According to PBEsol on r2SCAN+rVV10 geometries, the W/o-Hf0.5Zr0.5O2/W stack in short circuit ((001)-oriented Pca2_1 film, (110)-oriented metal) (8 cation planes thick, ordered alloy, bcc W strained to fit the film, abrupt single-domain model, polarization counted from cubic fluorite, with 1/6 O removed for each outermost cation at its top interface, at the top electrode) (remark: the same calculation in r2SCAN+rVV10 missed its lab check; includes any change in the interface's bonding) has a change in the electron barrier on polarization switching (pointing away from the electrode minus toward it) of -0.34 eV. At the r2SCAN+rVV10 level, the V(111)/w-AlN(0001)/V(111) capacitor in short circuit (8 cation layers, mismatch taken up by straining the bcc V, abrupt interfaces, no domain walls) (remark: this method missed its lab check; an electrode reconstructed; includes any change in the interface's bonding) shows a change in the electron barrier on polarization switching (pointing away from the electrode minus toward it) of 0.24 eV and an effective screening length of 0.008 Å. At the PBEsol on r2SCAN+rVV10 geometries level, a short-circuited TaC(111)/Ga0.67Sc0.33N(0001)/TaC(111) capacitor with a wurtzite film and C-terminated electrodes (t_FE = 8 cation layers, ordered alloy (minority-cation zigzag chains), B1-TaC strained to match the FE, single domain, abrupt electrode/FE interfaces) (remark: the same calculation in r2SCAN+rVV10 missed its lab check; includes any change in the interface's bonding) shows a change in the electron barrier on polarization switching (pointing away from the electrode minus toward it) of -0.29 eV. According to RPBE on r2SCAN+rVV10 geometries, a shorted capacitor of wurtzite Zn0.67Mg0.33O (0001) between Re(0001) electrodes (8 cation planes thick, ordered alloy with zigzag chains of the rarer cation, hcp Re strained to fit the film, single domain) (remark: the same calculation in r2SCAN+rVV10 missed its lab check; an interface reacted; a band edge is near the Fermi level in r2SCAN+rVV10, so carriers may spill into the film; includes any change in the interface's bonding) has a change in the electron barrier on polarization switching (pointing away from the electrode minus toward it) of -0.85 eV. According to r2SCAN+rVV10, a short-circuited IrO2(101)/P4mm-PbZr0.5Ti0.5O3(001)/IrO2(101) heterostructure with O-terminated IrO2 at both interfaces (11 cation planes thick, ending in (Zr,Ti)O2, ordered alloy, rutile IrO2 strained to fit the film, abrupt single-domain model) (remark: this method missed its lab check; the electrode is strained by up to 5.9%; an electrode reconstructed; includes any change in the interface's bonding) has a change in the electron barrier on polarization switching (pointing away from the electrode minus toward it) of 1.15 eV and an effective screening length of 0.088 Å. According to PBEsol on r2SCAN+rVV10 geometries, a ferroelectric Pca2_1 Hf0.5Zr0.5O2(001) film sandwiched between Ti-terminated TiN(111) electrodes under short-circuit conditions (8 cation planes thick, ordered alloy, rock-salt TiN strained to fit the film, abrupt single-domain model, polarization counted from cubic fluorite, with 1/2 O added for each outermost cation at its top interface, at the bottom electrode) (remark: the same calculation in r2SCAN+rVV10 missed its lab check; electrons in the film probably pin an interface's barrier; includes any change in the interface's bonding) has a change in the electron barrier on polarization switching (pointing away from the electrode minus toward it) of 0.39 eV. At the TASK on r2SCAN+rVV10 geometries level, the Re/o-HfO2/Re stack in short circuit ((001)-oriented Pca2_1 film, (0001)-oriented metal) (8 cation layers thick, hcp Re strained to match the film, abrupt interfaces, single domain, polarization relative to cubic fluorite) (remark: the same calculation in r2SCAN+rVV10 missed its lab check; the electrode is strained by up to 5.3%; includes any change in the interface's bonding) shows a change in the electron barrier on polarization switching (pointing away from the electrode minus toward it) of -1.44 eV. At the RPBE on r2SCAN+rVV10 geometries level, a ferroelectric Pca2_1 Hf0.5Zr0.5O2(001) film sandwiched between N-terminated WN(0001) electrodes under short-circuit conditions (idealized single-domain stack with sharp interfaces, ordered alloy film of 8 cation planes, its in-plane lattice imposed on WN (NiAs prototype), polarization taken as the change from cubic fluorite) (remark: the same calculation in r2SCAN+rVV10 missed its lab check; the electrode is strained by up to 7.2%; the relaxation didn't fully converge; an electrode reconstructed; includes any change in the interface's bonding) shows a change in the electron barrier on polarization switching (pointing away from the electrode minus toward it) of -1.84 eV. According to RPBE on r2SCAN+rVV10 geometries, the Mo/o-Hf0.5Zr0.5O2/Mo stack in short circuit ((001)-oriented Pca2_1 film, (110)-oriented metal) (8 cation planes thick, ordered alloy, bcc Mo strained to fit the film, abrupt single-domain model, polarization counted from cubic fluorite, with Ru in place of the metal of the electrode's first plane at its top interface, at the top electrode) (remark: the same calculation in r2SCAN+rVV10 missed its lab check; an electrode reconstructed; includes any change in the interface's bonding) has a change in the electron barrier on polarization switching (pointing away from the electrode minus toward it) of -0.69 eV. According to PBEsol with a finer k-mesh on r2SCAN+rVV10 geometries, a short-circuited LaNiO3(001)/wurtzite GaN(0001)/LaNiO3(001) capacitor with LaO-terminated electrodes (8-cation-layer film, cubic perovskite LaNiO3 coherently strained to the film, monodomain) (remark: the same calculation in r2SCAN+rVV10 missed its lab check; an electrode reconstructed; an interface reacted; includes any change in the interface's bonding) has a change in the electron barrier on polarization switching (pointing away from the electrode minus toward it) of 0.89 eV. At the PBEsol with a finer k-mesh on r2SCAN+rVV10 geometries level, a short-circuited Co(0001)/wurtzite Al0.86Sc0.14N(0001)/Co(0001) capacitor (monodomain film with 8 cation planes and abrupt contacts, chemically ordered with the minority cation in zigzag chains, lattice mismatch taken up by straining the hcp Co) (remark: the same calculation in r2SCAN+rVV10 missed its lab check; an electrode reconstructed; includes any change in the interface's bonding) shows a change in the electron barrier on polarization switching (pointing away from the electrode minus toward it) of -0.20 eV. At the RPBE on r2SCAN+rVV10 geometries level, a shorted capacitor of polar (Pca21) HfO2 (001) between W(110) electrodes (8 cation planes thick, bcc W strained to fit the film, abrupt single-domain model, polarization counted from cubic fluorite, with 1/2 O removed and 1/2 N added for each outermost cation at its top interface, at the bottom electrode) (remark: the same calculation in r2SCAN+rVV10 missed its lab check; includes any change in the interface's bonding) shows a change in the electron barrier on polarization switching (pointing away from the electrode minus toward it) of -0.60 eV. At the PBEsol on r2SCAN+rVV10 geometries level, a short-circuited HfN(111)/Ga0.67Sc0.33N(0001)/HfN(111) capacitor with a wurtzite film and Hf-terminated electrodes (single-domain film of 8 cation layers, zigzag-chain ordering of the minority cation, NaCl-type HfN coherently strained to the film) (remark: the same calculation in r2SCAN+rVV10 missed its lab check; an interface reacted; sensitive to the k-mesh; includes any change in the interface's bonding) shows a change in the electron barrier on polarization switching (pointing away from the electrode minus toward it) of 0.26 eV. According to RPBE on r2SCAN+rVV10 geometries, the Mo/o-ZrO2/Mo stack in short circuit ((001)-oriented Pca2_1 film, (110)-oriented metal) (8 cation planes thick, bcc Mo strained to fit the film, abrupt single-domain model, polarization counted from cubic fluorite, with 1/2 O removed and 1/2 N added for each outermost cation at its top interface, at the top electrode) (remark: the same calculation in r2SCAN+rVV10 missed its lab check; includes any change in the interface's bonding) has a change in the electron barrier on polarization switching (pointing away from the electrode minus toward it) of 0.58 eV. At the RPBE on r2SCAN+rVV10 geometries level, a shorted capacitor of tetragonal (P4mm) PbZr0.5Ti0.5O3 (001) between Pd(001) electrodes (16 cation planes thick, ending in (Zr,Ti)O2 below and PbO above, ordered alloy, fcc Pd strained to fit the film, single domain, at the bottom electrode) (remark: the same calculation in r2SCAN+rVV10 missed its lab check; sensitive to the k-mesh; sensitive to spin; an interface reacted; includes any change in the interface's bonding) shows a change in the electron barrier on polarization switching (pointing away from the electrode minus toward it) of 1.19 eV. According to PBEsol with a finer k-mesh on r2SCAN+rVV10 geometries, a shorted capacitor of polar (Pca21) Hf0.5Zr0.5O2 (111) between Ru(0001) electrodes (6 cation planes thick, ordered alloy, hcp Ru strained to fit the film, abrupt single-domain model, polarization counted from cubic fluorite, with W in place of the metal of the electrode's first plane at its top interface, at the bottom electrode) (remark: the same calculation in r2SCAN+rVV10 missed its lab check; includes any change in the interface's bonding) has a change in the electron barrier on polarization switching (pointing away from the electrode minus toward it) of -0.26 eV.